Rh(111) with an adlayer of O atoms, 1.01 nm² cell; RPBE//rev-vdW-DF2; mean formation energy per adsorbate (13.9 per nm², against O2(g)) -0.99 eV; mean formation energy per adsorbate (15.9 per nm², against O2(g)) -0.84 eV
C adatoms on the Si-terminated (011) surface of MnP-type RhSi (axes b < a < c), 1.58 nm² cell; optB88-vdW//rev-vdW-DF2 (remark: not checked against measurements; the surface itself rearranges; lies above a mixture of thinner and denser layers in rev-vdW-DF2); mean formation energy per adsorbate (5.1 per nm², against CH4(g) and H2(g)) 2.96 eV; mean formation energy per adsorbate (7.6 per nm², against CH4(g) and H2(g)) 2.95 eV
an adlayer of atomic C on Si-terminated NiSi2(111), 1.15 nm² cell; RPBE//rev-vdW-DF2 (remark: not checked against measurements; the surface itself rearranges; may be far too high, as forms that rebuild the surface were set aside); mean formation energy per adsorbate (7.8 per nm², against CH4(g) and H2(g)) 2.77 eV
CN-covered Si-terminated IrSi(011) (cell axes b < a < c), 1.57 nm² cell; r²SCAN+rVV10//rev-vdW-DF2 (remark: not checked against measurements; the surface itself rearranges; lies above a mixture of thinner and denser layers in rev-vdW-DF2); mean formation energy per adsorbate (8.9 per nm², against CH4(g), NH3(g) and H2(g)) 2.89 eV
adsorption layer of (CH3)3CN on the (10-11) facet of hexagonal MoSi2 with silicon termination, 1.78 nm² cell; RPBE//rev-vdW-DF2 (remark: not checked against measurements); mean formation energy per adsorbate (3.9 per nm², against CH4(g), NH3(g) and H2(g)) 4.47 eV
SiF* on Si-terminated tetragonal WSi2(112), 1.24 nm² cell; rev-vdW-DF2 (remark: not checked against measurements; the surface itself rearranges; lies above a mixture of thinner and denser layers in rev-vdW-DF2); mean formation energy per adsorbate (3.2 per nm², against HF(g), SiH4(g) and H2(g)) -1.36 eV
adlayer of Cp on Al-terminated θ-CuAl2(001), 1.46 nm² cell; optB88-vdW//rev-vdW-DF2 (remark: not checked against measurements; the surface itself rearranges); mean formation energy per adsorbate (4.8 per nm², against CH4(g) and H2(g)) 5.47 eV; mean formation energy per adsorbate (5.5 per nm², against CH4(g) and H2(g)) 5.78 eV
an adlayer of dmpd on Ru(10-11), 1.59 nm² cell, dmpd: 2,4-dimethylpentadienyl; rev-vdW-DF2 (remark: not checked against measurements; a forced packing, past saturation); mean formation energy per adsorbate (3.2 per nm², against CH4(g) and H2(g)) 5.22 eV; mean formation energy per adsorbate (3.8 per nm², against CH4(g) and H2(g)) 5.88 eV
adlayer of Cp on Sc/Si-terminated ScSi(010) (axes c < a < b), 1.6 nm² cell; optB88-vdW//rev-vdW-DF2 (remark: not checked against measurements; at best metastable in rev-vdW-DF2; a forced packing, past saturation; lies above a mixture of thinner and denser layers in rev-vdW-DF2); mean formation energy per adsorbate (6.3 per nm², against CH4(g) and H2(g)) 5.81 eV
layer of F adatoms on the Mo/N-terminated β-Mo2N(001) surface, 1.08 nm² cell; optB88-vdW//rev-vdW-DF2 (remark: not checked against measurements; the surface itself rearranges; at best metastable in rev-vdW-DF2; may be far too high, as forms that rebuild the surface were set aside); mean formation energy per adsorbate (20.4 per nm², against F2(g)) -3.14 eV
homoepitaxial Mo adatom layer on Mo(111), 1.2 nm² cell; RPBE//rev-vdW-DF2 (remark: not checked against measurements); mean formation energy per adsorbate (0.8 per nm², against Mo(s)) 0.17 eV; mean formation energy per adsorbate (5.8 per nm², against Mo(s)) -0.02 eV; mean formation energy per adsorbate (17.5 per nm², against Mo(s)) 0.01 eV
an adlayer of CoCp on Si-terminated CoSi2(111), 1.49 nm² cell; r²SCAN+rVV10//rev-vdW-DF2 (remark: not checked against measurements; may be too high, as it was run without spin); mean formation energy per adsorbate (0.7 per nm², against Co(s), CH4(g) and H2(g)) 4.66 eV; mean formation energy per adsorbate (1.3 per nm², against Co(s), CH4(g) and H2(g)) 4.74 eV; mean formation energy per adsorbate (2.0 per nm², against Co(s), CH4(g) and H2(g)) 4.83 eV; mean formation energy per adsorbate (2.7 per nm², against Co(s), CH4(g) and H2(g)) 4.96 eV; mean formation energy per adsorbate (3.4 per nm², against Co(s), CH4(g) and H2(g)) 5.69 eV; mean formation energy per adsorbate (4.0 per nm², against Co(s), CH4(g) and H2(g)) 6.09 eV
an adlayer of Al(CH3) on Al/Co-terminated CoAl(110), 0.91 nm² cell; r²SCAN+rVV10//rev-vdW-DF2 (remark: not checked against measurements; a forced packing, past saturation; the slab's lower magnetic state isn't used); mean formation energy per adsorbate (9.9 per nm², against Al(s), CH4(g) and H2(g)) -0.52 eV
an adlayer of CH3C on Ru/Si-terminated CsCl-type RuSi(110), 0.97 nm² cell; rev-vdW-DF2 (remark: not checked against measurements); mean formation energy per adsorbate (9.3 per nm², against CH4(g) and H2(g)) 2.27 eV; mean formation energy per adsorbate (10.3 per nm², against CH4(g) and H2(g)) 2.43 eV
adlayer of dmap on Ni-terminated δ-Ni2Si(100) (axes b < a < c), 1.05 nm² cell, dmap: 1-dimethylamino-2-propoxide; rev-vdW-DF2 (remark: not checked against measurements); mean formation energy per adsorbate (1.0 per nm², against CH4(g), H2O(g), NH3(g) and H2(g)) 2.54 eV; mean formation energy per adsorbate (1.9 per nm², against CH4(g), H2O(g), NH3(g) and H2(g)) 2.83 eV; mean formation energy per adsorbate (2.9 per nm², against CH4(g), H2O(g), NH3(g) and H2(g)) 3.14 eV; mean formation energy per adsorbate (3.8 per nm², against CH4(g), H2O(g), NH3(g) and H2(g)) 3.66 eV
an adlayer of Al(CH3) on Ir(111), 1.03 nm² cell; RPBE//rev-vdW-DF2 (remark: not checked against measurements); mean formation energy per adsorbate (1.0 per nm², against Al(s), CH4(g) and H2(g)) -1.21 eV; mean formation energy per adsorbate (2.9 per nm², against Al(s), CH4(g) and H2(g)) -1.20 eV; mean formation energy per adsorbate (3.9 per nm², against Al(s), CH4(g) and H2(g)) -1.19 eV; mean formation energy per adsorbate (5.8 per nm², against Al(s), CH4(g) and H2(g)) -1.13 eV; mean formation energy per adsorbate (6.8 per nm², against Al(s), CH4(g) and H2(g)) -1.08 eV; mean formation energy per adsorbate (8.7 per nm², against Al(s), CH4(g) and H2(g)) -0.80 eV
SiH3 overlayer on Co(0001), 0.85 nm² cell; r²SCAN+rVV10//rev-vdW-DF2 (remark: not checked against measurements); mean formation energy per adsorbate (1.2 per nm², against SiH4(g) and H2(g)) -1.66 eV; mean formation energy per adsorbate (2.4 per nm², against SiH4(g) and H2(g)) -1.60 eV
Cp adsorbates on TaSi2(10-12) with Si termination, 1.53 nm² cell; rev-vdW-DF2 (remark: not checked against measurements); mean formation energy per adsorbate (4.6 per nm², against CH4(g) and H2(g)) 5.73 eV; mean formation energy per adsorbate (5.2 per nm², against CH4(g) and H2(g)) 5.91 eV; mean formation energy per adsorbate (5.9 per nm², against CH4(g) and H2(g)) 6.11 eV
an adlayer of CH3CH(CH2)CH3 on Al-terminated γ-TiAl(110), 1.37 nm² cell; RPBE//rev-vdW-DF2 (remark: not checked against measurements; the surface itself rearranges; at best metastable in rev-vdW-DF2); mean formation energy per adsorbate (5.8 per nm², against CH4(g) and H2(g)) 4.50 eV
an adlayer of CH on Al-terminated Al3Ti(110), 1.4 nm² cell; RPBE//rev-vdW-DF2 (remark: not checked against measurements; the surface itself rearranges); mean formation energy per adsorbate (8.6 per nm², against CH4(g) and H2(g)) 1.94 eV
an adlayer of SiH on Si-terminated C54-TiSi2(111), 1.36 nm² cell; RPBE//rev-vdW-DF2 (remark: not checked against measurements; lies above a mixture of thinner and denser layers in rev-vdW-DF2); mean formation energy per adsorbate (4.4 per nm², against SiH4(g) and H2(g)) -0.02 eV
F/NiSi(010) (atomic adlayer, Ni/Si-terminated surface, b < a < c), 1.16 nm² cell; optB88-vdW//rev-vdW-DF2 (remark: not checked against measurements; at best metastable in rev-vdW-DF2; lies above a mixture of thinner and denser layers in rev-vdW-DF2); mean formation energy per adsorbate (7.8 per nm², against F2(g)) -4.13 eV; mean formation energy per adsorbate (8.7 per nm², against F2(g)) -4.01 eV
C-covered RhAl(110) surface with Al/Rh termination (atomic C adlayer), 1.01 nm² cell; rev-vdW-DF2 (remark: not checked against measurements; the surface itself rearranges; at best metastable in rev-vdW-DF2; lies above a mixture of thinner and denser layers in rev-vdW-DF2); mean formation energy per adsorbate (8.9 per nm², against CH4(g) and H2(g)) 3.41 eV
atomic Br adlayer on Al-terminated Al3Ta(110), 1.4 nm² cell; RPBE//rev-vdW-DF2 (remark: not checked against measurements; the surface itself rearranges; at best metastable in rev-vdW-DF2; may be far too high, as forms that rebuild the surface were set aside); mean formation energy per adsorbate (9.3 per nm², against Br2(g)) -1.27 eV